Simulation summary

When the Er_La defect in rhombohedral lanthanum aluminum oxide is calculated with r2SCAN (remark: this charge state isn't settled), the Bader charge on Er for defect charge state q = +2 is 2.24 e.